First-principles data

When tetragonal WPt2Cu [P4/mmm] (-1.5% biaxial strain in the (100) plane) is calculated with HISS+SOC, the calculated band gap is 0.00 eV.
When orthorhombic SrSbO2Cl [Cmcm] is calculated with LDA, the calculated band gap is 3.01 eV.
When ZrMo2S8 [C2/m] is calculated with rVV10, the calculated band gap is 0.00 eV.
When monoclinic Ag2HgSnSe3S [Cm] is calculated with BEEF-vdW, the calculated band gap is 0.00 eV.
When CoMoCu [P4/nmm] (on the lattice of TiMoCu) is calculated with HSE06, the calculated band gap is 0.00 eV.
We ran DD-RSH-CAM on trigonal ZnO [P3m1] (-2.4% biaxial strain in the (0001) plane) and found that its calculated band gap is 3.81 eV. Experimentally, unstrained ZnO (adamantine, P63mc) has a band gap of 3.3 eV (300 K).
We ran HSE12s on rhombohedral Zr2VAl3 [R-3m] (-2.4% uniaxial strain along [0001]) and found that its calculated band gap is 0.00 eV.
When trigonal MgSc2GeO6 [P-3m1] (-0.8% biaxial strain in the (0001) plane) is calculated with HSE06, the calculated band gap is 1.03 eV.